DFT results

Within AM05, CsRbLi2Se2 (space group P4mm) is found to have a lowest optical phonon at the zone centre (negative if imaginary) of 58.16 cm⁻¹, a mean electronic relative permittivity of 4.263, a long-wavelength refractive index (mean over directions) of 2.065 and a birefringence (extraordinary less ordinary index) of -0.071.

kotulskite (PdTe) (space group P63/mmc, #194) (-1.5% uniaxial strain along [0001]) was studied in HISS, where its lowest optical phonon at the zone centre (negative if imaginary) equals 75.20 cm⁻¹.

Within MACE-MPA-0+D3(BJ) (machine-learned potential), LiSr2AgO4 (space group P4/mmm) (+1.5% uniaxial strain along [001]) is found to have a lowest optical phonon at the zone centre (negative if imaginary) of 89.66 cm⁻¹.

IrAgCuAl (space group F-43m) (on the lattice of IrPdCuAl) was studied in r2SCAN, where its lowest optical phonon at the zone centre (negative if imaginary) equals 151.4 cm⁻¹.

Within r2SCAN, Mg2Y3Sc (space group P4/mmm) (+3% uniaxial strain along [100], other dimensions held) is found to have a lowest optical phonon at the zone centre (negative if imaginary) of 73.30 cm⁻¹.

Within PET-MAD-S 1.6 (machine-learned potential), Fr2CsBiH2F4 (space group I4/mmm) is found to have a lowest optical phonon at the zone centre (negative if imaginary) of -75.87 cm⁻¹.

Within PET-MAD-S 1.6 (machine-learned potential), the Sc-Pt-Ga compound ScPtGa (space group P-62m, #189) is found to have a lowest optical phonon at the zone centre (negative if imaginary) of 94.40 cm⁻¹.

the Pd-Mn compound Pd5Mn (space group Cmmm, #65) was studied in r2SCAN, where its lowest optical phonon at the zone centre (negative if imaginary) equals 120.0 cm⁻¹.

the francium palladium hydride Fr2PdH6 (space group Fm-3m, #225) was studied in optB86b-vdW, where its lowest optical phonon at the zone centre (negative if imaginary) equals 46.47 cm⁻¹.

the Ag-Au-Sn compound AgAuSn2 (space group P4/mmm, #123) was studied in HSEsol, where its lowest optical phonon at the zone centre (negative if imaginary) equals 23.12 cm⁻¹.

Within r2SCAN+rVV10, PbCdS2 (space group Amm2) is found to have a lowest optical phonon at the zone centre (negative if imaginary) of -28.13 cm⁻¹.

GaAlBSb3 (space group C2221, #20) was studied in PBEsol, where its lowest optical phonon at the zone centre (negative if imaginary) equals 55.97 cm⁻¹, its mean lattice thermal conductivity at 300 K equals 20.43 W/(m K) and its mean lattice thermal conductivity at 300 K with a single isotope of each element equals 20.85 W/(m K).

Within r2SCAN, the Ta-Nb-Co-Cu compound TaNbCo3Cu (space group R3m, #160) (-1.5% biaxial strain in the (0001) plane) is found to have a lowest optical phonon at the zone centre (negative if imaginary) of -83.49 cm⁻¹.

Within HSE06, SbSeO (space group I4/mmm, #139) is found to have a lowest optical phonon at the zone centre (negative if imaginary) of -123.0 cm⁻¹.

Within PBEsol, La2ScGe2 (space group Immm) is found to have a lowest optical phonon at the zone centre (negative if imaginary) of 90.70 cm⁻¹, an electron-phonon coupling constant λ of 0.309 and an electrons' mean free path at 300 K of 4.262 nm.

Within LDA, Mg3RhCu2 (space group P4/mmm) is found to have a lowest optical phonon at the zone centre (negative if imaginary) of 109.2 cm⁻¹.